| Crystal | Case | Functional | Remark | Result |
|---|---|---|---|---|
| aqueous equilibrium [Hf(H2O)8]⁴⁺ ⇌ [Hf(OH)(H2O)7]³⁺ + H⁺ | - | ωB97M-V/SMD//B3LYP-D4 with no outer waters and a literature proton hydration energy | this method missed its lab check; the method's mean absolute error on like measurements is 4.1 log units | pK_a at 25 °C -8.4; standard-state reaction Gibbs free energy (25 °C) -48.2 kJ mol⁻¹ |
| acid dissociation [MoO(OH)₃(H₂O)] ⇌ [MoO(OH)₄]⁻ + H⁺ in water | - | ωB97M-V/SMD//B3LYP-D4 with no outer waters and a literature proton hydration energy | this method missed its lab check; the method's mean absolute error on like measurements is 4.1 log units | pK_a at 25 °C 1.6; standard-state reaction Gibbs free energy (25 °C) 9.3 kJ mol⁻¹ |
| aqueous equilibrium [Zr(H2O)8]⁴⁺ ⇌ [Zr(OH)(H2O)6]³⁺ + H2O + H⁺ | - | ωB97M-V/SMD//B3LYP-D4 with no outer waters and a literature proton hydration energy | this method missed its lab check; the method's mean absolute error on like measurements is 4.1 log units | pK_a at 25 °C -7.3; standard-state reaction Gibbs free energy (25 °C) -41.6 kJ mol⁻¹ |
| aqueous-phase deprotonation reaction [Mn(C₂H₃N₃)(H₂O)₅]²⁺ → [Mn(C₂H₂N₃)(H₂O)₅]⁺ + H⁺ | ligand, in any protonation state: 1,2,4-triazole | r²SCAN-D4/SMD//B3LYP-D4 with no outer waters and a literature proton hydration energy | the same calculation in ωB97M-V/SMD missed its lab check; the method's mean absolute error on like measurements is 4.0 log units | pK_a at 25 °C 6.3 |
| acid dissociation [HfF(OH)₃(H₂O)₃] ⇌ [HfF(OH)₄(H₂O)₂]⁻ + H⁺ in water | - | PBE0-D3(BJ)/SMD//B3LYP-D4 with 12 explicit outer waters | the same calculation in ωB97M-V/SMD missed its lab check; the method's mean absolute error on like measurements is 2.2 log units | pK_a at 25 °C 7.8 |
| the aqueous equilibrium [Cd(C2H3N3)(H2O)5]²⁺ ⇌ [Cd(C2H2N3)(H2O)5]⁺ + H⁺ | ligand, in any protonation state: 1,2,4-triazole | PBE0-D3(BJ)/SMD//B3LYP-D4 with 12 explicit outer waters | the same calculation in ωB97M-V/SMD missed its lab check; the method's mean absolute error on like measurements is 2.2 log units | pK_a at 25 °C 6.3 |
| the aqueous equilibrium [In(H2O)6]³⁺ ⇌ [In(OH)(H2O)5]²⁺ + H⁺ | - | ωB97M-V/SMD//B3LYP-D4 with 12 explicit outer waters | this method missed its lab check; the method's mean absolute error on like measurements is 1.6 log units | pK_a at 25 °C 3.0; standard-state reaction Gibbs free energy (25 °C) 17.2 kJ mol⁻¹ |
| aqueous-phase deprotonation reaction C₁₀H₉N₂⁺ → C₁₀H₈N₂ + H⁺ | ligand, in any protonation state: 2,2′-bipyridine | ωB97M-V/SMD//B3LYP-D4 with 12 explicit outer waters | the method's mean absolute error on like measurements is 1.1 log units; a structure keeps a stray imaginary mode | pK_a at 25 °C 4.4; standard-state reaction Gibbs free energy (25 °C) 25.4 kJ mol⁻¹ |
| the aqueous equilibrium [In(OH)3(H2O)3] ⇌ [In(OH)4]⁻ + 2 H2O + H⁺ | - | ωB97M-V/C-PCM//B3LYP-D4 with no outer waters and a literature proton hydration energy | the same calculation in ωB97M-V/SMD missed its lab check | pK_a at 25 °C 6.5 |
| reaction [Ge(C₂H₄NO₂)(OH)₄]⁻ + H₂O ⇌ [Ge(C₂H₄NO₂)(OH)₅]²⁻ + H⁺ in aqueous solution | ligand, in any protonation state: glycinate | r²SCAN-D4/SMD//B3LYP-D4 with no outer waters and a literature proton hydration energy | the same calculation in ωB97M-V/SMD missed its lab check; the method's mean absolute error on like measurements is 4.0 log units | pK_a at 25 °C 19.0 |
| reaction [Co(C₂H₈N₂)(H₂O)₄]²⁺ ⇌ [Co(C₂H₈N₂)(OH)(H₂O)₂]⁺ + H₂O + H⁺ in aqueous solution | ligand, in any protonation state: ethylenediamine | r²SCAN-D4/SMD//B3LYP-D4 with no outer waters and a literature proton hydration energy | the same calculation in ωB97M-V/SMD missed its lab check; the method's mean absolute error on like measurements is 4.0 log units | pK_a at 25 °C 10.6 |
| the aqueous equilibrium [Ni(NO3)(H2O)5]⁺ ⇌ [Ni(NO3)(OH)(H2O)4] + H⁺ | ligand, in any protonation state: nitrate | r²SCAN-D4/SMD//B3LYP-D4 with 12 explicit outer waters | the same calculation in ωB97M-V/SMD missed its lab check; the method's mean absolute error on like measurements is 2.6 log units | pK_a at 25 °C 6.0 |
| loss of H⁺ from [Cr(HO₂)₂(H₂O)₄]⁺ to give [Cr(HO₂)₂(OH)(H₂O)₃] in water | ligand, in any protonation state: peroxide | ωB97M-V/SMD//B3LYP-D4 with no outer waters and a literature proton hydration energy | this method missed its lab check; the method's mean absolute error on like measurements is 4.1 log units | pK_a at 25 °C 3.2; standard-state reaction Gibbs free energy (25 °C) 18.5 kJ mol⁻¹ |
| the aqueous equilibrium [WO2F(OH)(H2O)2] ⇌ [WO2F(OH)2(H2O)]⁻ + H⁺ | - | DLPNO-CCSD(T)/CBS//B3LYP-D4 plus ωB97M-V/SMD solvation with no outer waters and a literature proton hydration energy | the same calculation in ωB97M-V/SMD missed its lab check; the method's mean absolute error on like measurements is 4.4 log units | pK_a at 25 °C 4.2 |
| loss of H⁺ from [W(OH)₃(H₂O)₃]⁺ to give [W(OH)₄(H₂O)₂] in water | - | LC-ωPBE-D3(BJ)/SMD//B3LYP-D4 with no outer waters and a literature proton hydration energy | the same calculation in ωB97M-V/SMD missed its lab check; the method's mean absolute error on like measurements is 4.1 log units | pK_a at 25 °C 4.7 |
| aqueous-phase deprotonation reaction [Pd(NH₃)₃(H₂O)]²⁺ → [Pd(NH₃)₃(OH)]⁺ + H⁺ | - | ωB97M-V/SMD//B3LYP-D4 with 12 explicit outer waters plus a DLPNO-CCSD(T) correction found without them | the same calculation in ωB97M-V/SMD missed its lab check; the method's mean absolute error on like measurements is 1.9 log units | pK_a at 25 °C 4.7 |
| loss of H⁺ from [AlCl₂(H₂O)₄]⁺ to give [AlCl₂(OH)(H₂O)₃] in water | - | ωB97M-V/SMD//B3LYP-D4 with no outer waters and a literature proton hydration energy | this method missed its lab check; the method's mean absolute error on like measurements is 4.1 log units; a structure keeps a stray imaginary mode | pK_a at 25 °C 0.8; standard-state reaction Gibbs free energy (25 °C) 4.8 kJ mol⁻¹ |
| the aqueous equilibrium [Mn(NH2OH)(H2O)5]²⁺ ⇌ [Mn(NH2OH)(OH)(H2O)4]⁺ + H⁺ | ligand, in any protonation state: hydroxylamine | r²SCAN-D4/SMD//B3LYP-D4 with 12 explicit outer waters | the same calculation in ωB97M-V/SMD missed its lab check; the method's mean absolute error on like measurements is 2.6 log units | pK_a at 25 °C 6.1 |
| aqueous deprotonation with ligand loss [GaCl₂(H₂O)₄]⁺ → [GaCl₂(OH)(H₂O)₂] + H₂O + H⁺ | - | r²SCAN-D4/SMD//B3LYP-D4 with no outer waters and a literature proton hydration energy | the same calculation in ωB97M-V/SMD missed its lab check; the method's mean absolute error on like measurements is 4.0 log units | pK_a at 25 °C 0.0 |
| the aqueous equilibrium [Hg(H2O)6]²⁺ ⇌ [Hg(OH)(H2O)2]⁺ + 3 H2O + H⁺ | - | r²SCAN-D4/SMD//B3LYP-D4 with no outer waters and a literature proton hydration energy | the same calculation in ωB97M-V/SMD missed its lab check; the method's mean absolute error on like measurements is 4.0 log units | pK_a at 25 °C -0.4 |
| the aqueous equilibrium [Si(H3SiO4)2(OH)2] ⇌ [Si(H2SiO4)(H3SiO4)(OH)2]⁻ + H⁺ | ligand, in any protonation state: silicate | PBE0-D3(BJ)/SMD//B3LYP-D4 with 12 explicit outer waters | the same calculation in ωB97M-V/SMD missed its lab check; the method's mean absolute error on like measurements is 2.2 log units | pK_a at 25 °C 3.0 |
| the aqueous equilibrium [Bi(NH3)2(H2O)6]³⁺ ⇌ [Bi(NH3)2(OH)(H2O)3]²⁺ + 2 H2O + H⁺ | - | ωB97M-V/SMD//B3LYP-D4 with 12 explicit outer waters plus a DLPNO-CCSD(T) correction found without them | the same calculation in ωB97M-V/SMD missed its lab check; the method's mean absolute error on like measurements is 1.9 log units | pK_a at 25 °C 0.7 |
| acid dissociation [WOF₃(OH)(H₂O)] ⇌ [WO₂F₃(H₂O)]⁻ + H⁺ in water | - | PBE0-D3(BJ)/SMD//B3LYP-D4 with 12 explicit outer waters | the same calculation in ωB97M-V/SMD missed its lab check; the method's mean absolute error on like measurements is 2.2 log units | pK_a at 25 °C 0.0 |
| the aqueous equilibrium [Cr(OH)(H2O)4]⁺ ⇌ [Cr(OH)2(H2O)3] + H⁺ | - | r²SCAN-D4/SMD//B3LYP-D4 with no outer waters and a literature proton hydration energy | the same calculation in ωB97M-V/SMD missed its lab check; the method's mean absolute error on like measurements is 4.0 log units | pK_a at 25 °C 10.5 |